Computed values

Si2GeC3 (Cm) was studied in PBEsol, where its relative energy vs. the Cm ordering with 50% heteroatomic pairs equals 11.96 meV per atom. Sn4SeS3 (Pm) was studied in r²SCAN+rVV10, where its relative energy vs. the Cm ordering with 50% heteroatomic pairs equals 0.209 meV per atom. Li2PbGeS3Se (Cmc2_1, No. 36) (ordered, space group Cm, 39% unlike pairs) was studied in rSCAN (remark: doubtful: it includes the strain energy of another functional's geometry), where its relative energy vs. the Cm ordering with 50% heteroatomic pairs equals 1.191 meV per atom. Cu2ZnGeTe3Se (Amm2) (Cm order with 42% unlike pairs) was studied in r²SCAN, where its relative energy vs. the Cm ordering with 50% heteroatomic pairs equals 8.025 meV per atom. ordered SnS0.5Se1.5 (C2/m, No. 12) (ordered, space group C2/m, 39% unlike pairs) was studied in r²SCAN0 (remark: doubtful: it includes the strain energy of another functional's geometry), where its relative energy vs. the Cm ordering with 50% heteroatomic pairs equals -1.291 meV per atom.